Crystal; Symmetry; System; Theory; Result
CuMnTe2; P-3m1; in the unit cell of MnFeTe2; PBE; "mean nearest-neighbour (NN) spacing 2.694 Å; mean Cu-site bond distance (CN = 8) 2.726 Å"
PbSnSSe; -; 2D slab, +1.5% in-plane biaxial strain; LDA; "mean nearest-neighbour (NN) spacing 2.658 Å; separation of the outermost nuclei along the surface normal 2.763 Å; shortest S–neighbor distance in the first coordination shell 2.630 Å; longest S–neighbour distance in the first coordination sphere 2.733 Å"